At the r2SCAN level, Ga migration by the vacancy mechanism in MgO (rock-salt, on Mg's site, paired with a vacancy of Mg, charge -1) (remark: this method missed its lab check) shows a migration barrier (in all three dimensions) of 2.05 eV.

At the HSE06 level, diffusion of interstitial gold in ordered zinc-blende Si0.5Ge0.5 (1- charge state) shows a migration barrier (in all three dimensions) of 0.84 eV.

At the HSE06 level, Si migration by the vacancy mechanism in GaAs (zinc-blende, on Ga's site, paired with a vacancy of Ga, charge -2) (remark: this method missed its lab check) shows a migration barrier (in all three dimensions) of 2.57 eV.

At the HSE06 on a learned potential's paths level, cadmium vacancy (Vac_Cd) diffusion in zinc-blende CdSe (space group No. 216) (ion charge: 2, path: the easiest) shows a migration barrier of 0.96 eV.

At the r2SCAN level, F migration by the vacancy mechanism in GaN (wurtzite, on N's site, paired with a vacancy of N, charge +3) (remark: The guest and the vacancy have formal charges of one sign, so they may repel, and be kept together only by the definition; this method missed its lab check) shows a migration barrier (within the (0 0 1) plane) of 3.35 eV.

At the r2SCAN level, diffusion of the Zr_Y-Vac_Y complex in rhombohedral YOF (2- charge state) (remark: In r2SCAN the search met a form with two or more host atoms on other elements' sites, 3.0 eV under the path's top) shows a migration barrier (within the (0 0 1) plane) of 3.24 eV and a top of the highest hop in which the guest moves of 3.24 eV.

According to HSE06 on a learned potential's paths, barium vacancy (Vac_Ba) diffusion in monoclinic Ba2CrNbS6 (space group No. 12) (ion charge: 2, path: the easiest) has a migration barrier of 1.39 eV.

According to r2SCAN, diffusion of the La_B-Vac_B complex in zinc-blende BN (3- charge state) has a migration barrier (in all three dimensions) of 5.03 eV.

At the RPA+ on r2SCAN's orbitals level, aluminum vacancy (Vac_Al) diffusion in AlN (3- charge state) (remark: not checked against measurements) shows a migration barrier (one hop, over the second shortest distance, 3.11 Å) of 2.12 eV.

According to HSE06, diffusion of interstitial germanium in 3C-SiC (neutral charge state) (remark: this method missed its lab check) has a migration barrier (in all three dimensions) of 1.92 eV.

According to HSE06, diffusion of the C_O-Vac_O complex in hexagonal La2O3 (neutral charge state) has a migration barrier (within the (0 0 1) plane) of 0.95 eV and a top of the highest hop in which the guest moves of 1.10 eV.

According to r2SCAN, diffusion of the F_O-Vac_O complex in bixbyite In2O3 (3+ charge state) (remark: The guest and the vacancy have formal charges of one sign, so they may repel, and be kept together only by the definition) has a migration barrier (in all three dimensions) of 1.07 eV and a top of the highest hop in which the guest moves of 0.88 eV.

At the r2SCAN level, diffusion of interstitial zirconium in rutile TiO2 (4+ charge state) (remark: In r2SCAN a form with the displaced host atom further from the guest, or the host further rearranged, lies up to 0.5 eV below the lowest compact form) shows a migration barrier (along [0 0 1]) of 1.41 eV and a upper bound on the migration barrier (in all three dimensions) of 1.54 eV.

According to HSE06, diffusion of the S_O-Vac_O complex in rhombohedral LaAlO3 (2+ charge state) has a migration barrier (in all three dimensions) of 1.13 eV and a top of the highest hop in which the guest moves of 1.13 eV.

At the HSE06 level, diffusion of interstitial palladium in zinc-blende BAs (neutral charge state) shows a migration barrier (in all three dimensions) of 1.09 eV.

According to RPA+ on HSE06's orbitals, Be migration by the interstitial mechanism in Ge (diamond-cubic, charge +2) (remark: The program warned of gap_may_close) has a migration barrier (in all three dimensions) of 0.11 eV.